Calculated properties

At the r2SCAN+rVV10 level, Be-doped polar orthorhombic ZrO2 (Pca2₁) with Be on 3.12% of cation sites and charge-compensating vacancies on 1.56% of O sites (clamped to the polar phase's (001) plane at -2% biaxial strain, in its own lowest orientation, one quasi-random Zr31BeO63 cell) shows a CN_eff(Be) of 3.0, an average bond length of Be of 1.559 Å, a CN_eff(Zr) of 6.6, an average bond length of Zr of 2.141 Å, a CN_eff(O) of 3.3 and an average bond length of O of 2.115 Å.

At the r2SCAN+rVV10 level, Mg-substituted BeO in the zinc blende structure, with a Mg cation site fraction of 41.7% (stress-free, one quasi-random Be28Mg20O48 cell) shows a CN_eff(Be) of 3.9, an average bond length of Be of 1.680 Å, a CN_eff(Mg) of 4.0, an average bond length of Mg of 1.929 Å, a CN_eff(O) of 3.4 and an average bond length of O of 1.736 Å.

At the r2SCAN+rVV10 level, layered hexagonal BeO alloyed with Zn (16.7% of the cation sublattice), flat layers imposed (stress-free, one quasi-random Be40Zn8O48 cell) shows a CN_eff(Be) of 3.0, an average bond length of Be of 1.567 Å, a CN_eff(Zn) of 3.2, an average bond length of Zn of 1.865 Å, a CN_eff(O) of 2.7 and an average bond length of O of 1.576 Å.